Within HSE06, a sheet of InGaSSe [R3m] (3 layers) is found to have a theoretical VBM–CBM gap of 1.86 eV. Si$_2$C [Imm2] was studied in non-SCC DFTB (tight binding) (remark: doubtful: it relaxed to a cell whose proportions differ from the given one's by over 8%), where its V/N equals 14.6 Å³ per atom. Within LDA, the (110) surface of B2 CoAl [Pm-3m] (6.0 Å film) is found to have a N(E) within ~0.2 eV of E$_F$ of 0.926 states/eV per atom. a (110)-oriented Fe$_4$Co surface [I4/m] (8.9 Å film) was studied in PET-OMat-S (machine-learned potential), where its γ$_{surf}$ equals 2.59 J/m^2. Neutral antisite C on the Ge sublattice in Si$_3$CGe$_2$ [I-4m2] (30-atom cell) was studied in PBEsol, where its mean outward NN displacement Δr around the defect equals -0.355 Å and its maximum host-atom displacement equals 0.430 Å. An As substitutional on S in a sheet of ordered AlTe$_{0.5}$Se$_{0.25}$S$_{0.25}$ (1 in 4) was studied in PBEsol, where its total magnetic moment per cell equals 1 μ_B and its highest spin moment of any atom equals 0.163 μ_B. A slab model of the (110) surface of CoNiSi$_2$ (about 9 Å thick ({110} on the underlying tetragonal axes)) was studied in PBEsol, where its N(E) within ~0.2 eV of E$_F$ equals 0.571 states/eV per atom. A slab model of the (100) surface of LaZnSbO (about 8 Å thick (on the ordered crystal's own axes)) was studied in WC, where its electron affinity equals 2.47 eV. Within r²SCAN, a 2D slab of ordered HfS$_{0.75}$Te$_{1.25}$ is found to have an E$_{vac}$ − E$_F$ of 4.85 eV. A 2D slab of ZnPbO$_2$ was studied in LDA (remark: doubtful), where its electron affinity equals 2.47 eV. Within PBEsol, a 2D slab of Hf$_3$SnSe$_8$ is found to have an average nearest-neighbour interatomic distance of 2.665 Å, a separation of the outermost nuclei along the surface normal of 3.165 Å, a lattice parameter along the a axis of 7.488 Å, a mean Sn–neighbor distance (6 nearest neighbors) of 2.718 Å and a mean Hf–neighbor distance (6 nearest neighbors) of 2.661 Å. The neutral Sc vacancy in Sc$_2$InN$_3$ [Immm] (30-atom cell, from the pure elements) was studied in AM05 (remark: doubtful: it includes the strain energy of another functional's geometry), where its E$_f$ equals 9.37 eV. Within r²SCAN, a neutral As vacancy (site 2 of 3) in In5PAs3Sb [Cm] (30-atom cell) (remark: doubtful) is found to have a total magnetic moment per cell of 0.244 μ_B and a highest spin moment of any atom of 0.024 μ_B. Within PBE, a (001)-oriented La$_2$SO$_6$ surface [C2/c] (4.0 Å film) is found to have an electron affinity of 0.35 eV. Within PBEsol, Ga$_2$Al$_2$GeO$_8$ [C2/m] is found to have a K$_0$ of 169 GPa. Within PBE, Ca$_2$Zr$_2$SO$_5$ [Pmn2$_1$] is found to have a formation enthalpy of -3.02 eV/atom.